{"compound": "rutile SnO2", "system": "Ga-F pair (GaSn–FO), charge +1, spin 1/2, about Cs symmetry, nucleus: Sn with 6 O at 2.05 to 2.09 Å, 4.86 Å from the atom with the most spin, mean of 2 alike", "method": "DD-PBE0 on HSE06 geometries", "net spin on the atom (in its Voronoi cell) [electrons]": 0.000}